Computed values

With r2SCAN ΔSCF on r2SCAN+rVV10 geometries, we obtain for an O atom (bonded to C and Zr) of gaseous methoxo(methyl)bis(methylcyclopentadienyl)zirconium (Zr(MeCp)2Me(OMe)) (single molecule in vacuum) (remark: its lab check passed, but lacked some of these elements) a core-level O 1s binding energy (from the vacuum level, calibrated to one measured line) of 536.37 eV, a core-level O 1s binding-energy shift (relative to O bonded to 2 H in gaseous H2O) of -3.53 eV, an initial-state part of the O 1s shift (relative to O bonded to 2 H in gaseous H2O) of -0.80 eV and a final-state (screening) part of the O 1s shift (relative to O bonded to 2 H in gaseous H2O) of -2.73 eV.
With RPBE ΔSCF on r2SCAN+rVV10 geometries, we obtain for an O atom (bonded to H and C; donating an H bond to O) of intact adsorbed acetylacetone (enol) on uncovered (111) face of CoSi2 with a terminal silicon–cobalt–silicon trilayer (adsorbed at an areal density of 0.91/nm²) (remark: its lab check passed, but had no case like this) a core-level O 1s binding energy (from the Fermi level, calibrated to one measured line) of 532.85 eV.
Calculations on a surface O atom (bonded to 3 Hf, and to Hf of the adsorbate; 1.3 Å below the adsorbate-free surface's top heavy atom) beside the adsorbed product of the step O-Hf(NMe2)3* → O-Hf(NMe2)(NMeCH2)* + HNMe2 (earlier: Hf(NMe2)4 binds at O-H and loses NMe2 as HNMe2) on hydroxylated monoclinic HfO2 (-111) facet with 2.3 terminal OH and 2.3 μ-OH groups per nm² (adsorbed at an areal density of 0.76/nm²) with PBEsol ΔSCF on r2SCAN+rVV10 geometries (remark: its lab check passed, but had no case like this; the product may have lower forms) yield a core-level O 1s binding energy (from the vacuum level of the adsorbate-free surface, calibrated to one measured line) of 535.64 eV and a core-level O 1s binding-energy shift (relative to the substrate's own line) of 0.29 eV.
With HSE06 ΔSCF on r2SCAN+rVV10 geometries, we obtain for an O atom (in Cl3H3HfO4Ta; bonded to H, Ta and Hf) of the adsorbed product of the step Ta-O-H* + HfCl4 → Ta-O-HfCl3* + HCl (earlier: TaCl5 binds at O-H and loses Cl as HCl, then H2O replaces the grafted group's Cl with OH, releasing HCl (four times)) on (101) face of alpha-cristobalite SiO2 carrying 4.9 hydroxyls per square nanometre as single silanols (adsorbed at an areal density of 0.61/nm²) (remark: its lab check passed, but had no case like this; the product may have lower forms) a core-level O 1s binding energy (from the vacuum level of the adsorbate-free surface, calibrated to one measured line) of 538.29 eV and a core-level O 1s binding-energy shift (relative to the substrate's own line) of 0.34 eV.
Calculations on a surface O atom (bonded to 3 Al; accepting an H bond from O; 2.9 Å below the adsorbate-free surface's top heavy atom) beside intact adsorbed WF6 on OH-terminated amorphous Al2O3 (7.2 OH nm⁻²) (adsorbed at an areal density of 0.90/nm²) with HSE06 ΔSCF on r2SCAN+rVV10 geometries (remark: its lab check passed, but had no case like this; one small patch, and a learned potential made the glass; the surface is metastable, as it has a lower form; a bond of the surface opens) yield a core-level O 1s binding energy (from the vacuum level of the adsorbate-free surface, calibrated to one measured line) of 535.96 eV and a core-level O 1s binding-energy shift (relative to the substrate's own line) of -0.03 eV.
With PBEsol ΔSCF on r2SCAN+rVV10 geometries, we obtain for an O atom (in C4H8O; bonded to C, and to Si of the surface) of reacted butanal (turned into C4H10NO (with NH2 from the slab, on Si)) on β-Si3N4(0001) with 6.0 NH2 and 6.0 NH per nm² (coverage 0.67 per nm²) (remark: its lab check passed, but had no case like this; other products may be lower) a core-level O 1s binding energy (from the vacuum level of the adsorbate-free surface, calibrated to one measured line) of 535.89 eV.
Calculations on an O atom (in CO; bonded to C) of reacted COS (split into CO (on Rh) and S (on Rh)) on bare Rh(111) (coverage 1.01 per nm²) with RPBE ΔSCF on r2SCAN+rVV10 geometries (remark: its lab check passed, but had no case like this; other products may be lower) yield a core-level O 1s binding energy (from the Fermi level, calibrated to one measured line) of 530.35 eV.
Calculations on an O atom (bonded to C, and to Ir of the surface) of intact adsorbed acetic acid on pristine Ir(111) (adsorbed at an areal density of 0.98/nm²) with PBEsol ΔSCF on r2SCAN+rVV10 geometries yield a core-level O 1s binding energy (from the Fermi level, calibrated to one measured line) of 532.16 eV.
Calculations on an O atom (bonded to C and Al; accepting 2 H bonds from N) of intact adsorbed AlMe2(OiPr) on AlN(0001) with three NH2 and one NH3 per four outermost Al atoms, one on each (adsorbed at an areal density of 1.00/nm²) with r2SCAN ΔSCF on r2SCAN+rVV10 geometries (remark: its lab check passed, but had no case like this; the slab has an unscreened polarization field; the slab's own field lowers the top's lines by roughly 0.55 eV against the substrate's) yield a core-level O 1s binding energy (from the vacuum level of the adsorbate-free surface, calibrated to one measured line) of 534.85 eV.
Calculations on an O atom (in C2H3O; bonded to C, and to Si of the surface) of reacted acetic acid (split into C2H3O (on Ni and Si) and OH (on Si)) on pristine NiSi(010) in the Pnma setting with b as the smallest lattice parameter (adsorbed at an areal density of 0.89/nm²) with r2SCAN ΔSCF on r2SCAN+rVV10 geometries (remark: its lab check passed, but had no case like this; the thin slab distorts; the surface is metastable, as it has a lower form; other products may be lower) yield a core-level O 1s binding energy (from the Fermi level, calibrated to one measured line) of 531.29 eV.
Calculations on a surface O atom (bonded to Ga, Zn and In, and to Mg of the adsorbate; 2.0 Å below the adsorbate-free surface's top heavy atom) beside reacted MgCp2 (split into C5H5Mg (on O and Zn) and C5H5 (on In)) on pristine surface of amorphous InGaZnO4 (adsorbed at an areal density of 0.86/nm²) with PBEsol ΔSCF on r2SCAN+rVV10 geometries (remark: its lab check passed, but had no case like this; one small patch, and a learned potential made the glass; other products may be lower) yield a core-level O 1s binding energy (from the vacuum level of the adsorbate-free surface, calibrated to one measured line) of 536.39 eV and a core-level O 1s binding-energy shift (relative to the substrate's own line) of 0.31 eV.
With RPBE ΔSCF on r2SCAN+rVV10 geometries, we obtain for an O atom (bonded to C and Si, and to Al of the surface) of intact adsorbed SiMe3(OMe) on bare NiAl(110) (coverage 1.08 per nm²) (remark: its lab check passed, but had no case like this; the hole is probably overscreened in this small cell) a core-level O 1s binding energy (from the Fermi level, calibrated to one measured line) of 533.07 eV.
Calculations on an O atom (in CO; bonded to C) of reacted Co(CO)3(NO) (split into C2CoNO3 (on Al and Ru) and CO (on Ru)) on bare RuAl(110) surface (adsorbed at an areal density of 1.00/nm²) with RPBE ΔSCF on r2SCAN+rVV10 geometries (remark: its lab check passed, but had no case like this; other products may be lower) yield a core-level O 1s binding energy (from the Fermi level, calibrated to one measured line) of 531.70 eV.
Calculations on an O atom (bonded to C, and to Ti of the surface) of intact adsorbed benzaldehyde on TiN(111), with a full layer of O in the places of the next N, and H on one O in three (coverage 1.08 per nm²) with RPBE ΔSCF on r2SCAN+rVV10 geometries (remark: its lab check passed, but had no case like this; an idealized termination; a bond of the surface opens) yield a core-level O 1s binding energy (from the Fermi level, calibrated to one measured line) of 531.07 eV.
Calculations on an O atom (in C2H4O2; bonded to C, and to Si of the surface) of reacted acetic acid (inserted into a surface Ge-Si bond) on Si0.5Ge0.5(100) passivated with OH on the Si end and H on the Ge end of every dimer, switching sides from one dimer to the next in the row (adsorbed at an areal density of 0.82/nm²) with HSE06 ΔSCF on r2SCAN+rVV10 geometries (remark: one random arrangement of the alloy; other products may be lower) yield a core-level O 1s binding energy (from the vacuum level of the adsorbate-free surface, calibrated to one measured line) of 536.23 eV.
Calculations on an O atom (in C5O5W; bonded to C, and to Ru of the surface; O-C 1.21 Å, O-surface Ru 2.28 Å) of reacted W(CO)6 (split into C5O5W (on Ru) and CO (on Ru)) on pristine Ru(0001) (adsorbed at an areal density of 0.99/nm²) with r2SCAN ΔSCF on r2SCAN+rVV10 geometries (remark: its lab check passed, but had no case like this; other products may be lower) yield a core-level O 1s binding energy (from the Fermi level, calibrated to one measured line) of 531.31 eV.
Calculations on the mean line of the regular O atoms inside the amorphous Al2O3 in a stack of Al2O3 on Ga-terminated GaAs(001) with PBEsol ΔSCF on HSE06 geometries (remark: one small model of the interface) yield a core-level O 1s binding energy (from the valence band maximum of GaAs, calibrated to one measured line) of 531.67 eV.
With r2SCAN ΔSCF on r2SCAN+rVV10 geometries, we obtain for a surface O atom (bonded to H and 2 Zn; accepting an H bond from O; 0.1 Å above the adsorbate-free surface's top heavy atom) beside reacted HF (split into F (on Zn) and H (on O)) on hydroxylated wurtzite ZnO(0001), with 5.6 bridging OH per nm² (coverage 0.92 per nm²) (remark: its lab check passed, but had no case like this; the slab has an unscreened polarization field; the slab's own field lowers the top's lines by roughly 0.2 eV against the substrate's; other products may be lower) a core-level O 1s binding energy (from the vacuum level of the adsorbate-free surface, calibrated to one measured line) of 534.72 eV, a core-level O 1s binding-energy shift (relative to the substrate's own line) of 1.45 eV and an initial-state part of the O 1s shift (relative to the substrate's own line) of 0.36 eV.
With HSE06 ΔSCF on r2SCAN+rVV10 geometries, we obtain for a surface O atom (bonded to 2 Zr, and to Hf of the adsorbate; 0.3 Å below the adsorbate-free surface's top heavy atom) beside the adsorbed product of the step O-H* + O-Hf(C5H5)(NMe2)2* → (O)2Hf(C5H5)(NMe2)* + HNMe2 (earlier: HfCp(NMe2)3 binds at O-H and loses NMe2 as HNMe2) on hydroxylated monoclinic ZrO2(-111) surface (4.5 bridging OH/nm²) (adsorbed at an areal density of 0.75/nm²) (remark: its lab check passed, but had no case like this; the product may have lower forms) a core-level O 1s binding energy (from the vacuum level of the adsorbate-free surface, calibrated to one measured line) of 534.69 eV and a core-level O 1s binding-energy shift (relative to the substrate's own line) of 0.06 eV.
With r2SCAN ΔSCF on r2SCAN+rVV10 geometries, we obtain for an O atom (bonded to H and C) of intact adsorbed acetylacetone (enol) on bare Si(100) slab with p(2×2) dimer buckling (adsorbed at an areal density of 0.85/nm²) (remark: at best metastable, as a reacted form is lower) a core-level O 1s binding energy (from the vacuum level of the adsorbate-free surface, calibrated to one measured line) of 537.04 eV.
With HSE06 ΔSCF on r2SCAN+rVV10 geometries, we obtain for a surface O atom (bonded to 3 Ti; 1.9 Å below the surface's top heavy atom; one of 9 alike) of OH-terminated anatase TiO2(001) (4.7 terminal OH nm⁻²) (remark: the real surface's full reconstruction is left out) a core-level O 1s binding energy (from the vacuum level, calibrated to one measured line) of 535.89 eV and a core-level O 1s binding-energy shift (relative to the substrate's own line) of 0.13 eV.
With PBEsol ΔSCF on r2SCAN+rVV10 geometries, we obtain for an O atom (in C9H9O3Ru; bonded to C; O-C 1.17 Å; one of 2 alike) of the adsorbed product of the step Ru(dmbd)(CO)3 → C9H9O3Ru* + H* (Ru(dmbd)(CO)3 dissociates at a C-H bond of one of the diene's methyls; dmbd = 2,3-dimethylbutadiene) on pristine Pt(111) (adsorbed at an areal density of 0.94/nm²) (remark: its lab check passed, but had no case like this; the program warned about the relaxation's electronic state; the product may have lower forms) a core-level O 1s binding energy (from the Fermi level, calibrated to one measured line) of 531.21 eV.
With r2SCAN ΔSCF on r2SCAN+rVV10 geometries, we obtain for a surface O atom (bonded to 4 Cu; 1.1 Å below the surface's top heavy atom; one of 4 alike) of bare Cu2O(111) surface (remark: its lab check passed, but had no case like this; another termination may be more stable; the surface is metastable, as it has a lower form) a core-level O 1s binding energy (from the vacuum level, calibrated to one measured line) of 536.13 eV, a core-level O 1s binding-energy shift (relative to the substrate's own line) of 0.40 eV, an initial-state part of the O 1s shift (relative to the substrate's own line) of 0.25 eV and a final-state (screening) part of the O 1s shift (relative to the substrate's own line) of 0.15 eV.
With r2SCAN ΔSCF on r2SCAN+rVV10 geometries, we obtain for an O atom (in CO; bonded to C) of reacted CoCp(CO)2 (split into C5H5Co (on Si and Ti), CO (on Ti) and CO (on Si and Ti)) on clean C54-TiSi2(001) (adsorbed at an areal density of 0.64/nm²) (remark: its lab check passed, but had no case like this; the thin slab distorts; the surface is metastable, as it has a lower form; other products may be lower) a core-level O 1s binding energy (from the Fermi level, calibrated to one measured line) of 532.21 eV.